Calculated properties

Task: estimate the HSE06 result for Sr2CuReO6 (C2/m).
Answer: calculated E_gap 1.07 eV